DFT results

Crystal; Symmetry; Method; Remark; Calculated electronic band gap [eV]; experimental value
monoclinic Li5Ni2O8Sb; C2/m, #12; r²SCAN+U; -; 1.00; -
orthorhombic BaAl2S4 (barium aluminum sulfide); Ama2, #40; HSE06 hybrid DFT; -; 4.68; BaAl2S4 (cubic, Pa-3): band gap 4.1 eV
orthorhombic Bi2KNaO12Ti4; Amm2, #38; HSE06 hybrid DFT; -; 4.13; -
tetragonal Ba4Co2O11Ti2; I4/mmm, #139; r2SCAN meta-GGA; -; 0.59; -
Na2LiScO2(N3)2; C2/m; r²SCANh; -; 4.49; -
Mg2B6O11; C2; r²SCAN0; -; 9.75; -
rhombohedral Cr3O8Ti3; R-3m, #166; r2SCAN meta-GGA; -; 0.00; -
orthorhombic BeO2Zn; Pmc21, #26; DFT (PBE); -; 2.51; -
orthorhombic CuLi5Se3; Imm2, #44; HSE06 hybrid DFT; -; 3.17; -
tetragonal CuNbTiZr; P4/nmm, #129; r²SCAN+rVV10; -; 0.00; -
Li2BaGeS4; I-42m; an optimally tuned hybrid with spin-orbit coupling; -; 4.02; band gap 3.66 eV (tetragonal)
CaCeS2; R-3m; DFT (PBE); -; 0.00; -
cubic FH2Nd; Fm-3m, #225; r2SCAN meta-GGA; 4f levels left out; 2.42; -
tetragonal HfO8Zr3; I-42m, #121; r2SCAN meta-GGA; -; 4.72; -
KTaO3; R-3; HSE06 hybrid DFT; -; 6.23; KTaO3 (Pm-3m): band gap 3.6 eV (n-type)
tetragonal FeN2U2; I4/mmm, #139; r2SCAN meta-GGA; -; 0.00; -
PdICl; P-1; HSE06 hybrid DFT; -; 1.56; -
monoclinic O5TlV2; Cc, #9; HSE06 hybrid DFT; -; 2.94; -
tetragonal Co4Fe2TiV; P4/mmm, #123; r2SCAN meta-GGA; -; 0.00; -
monoclinic InMg3NaS5; C2/m, #12; r2SCAN meta-GGA; -; 2.55; -
monoclinic Eu5MoNb4O20; C2/c, #15; r2SCAN meta-GGA; -; 0.00; -
hexagonal AgCaP; P-62m, #189; HSE06 hybrid DFT; -; 0.15; -
Cu2ZnSnS4; I-42m; HSE06 hybrid DFT; -; 1.16; -
K2PtCl3F; Amm2; r2SCAN meta-GGA; -; 2.09; -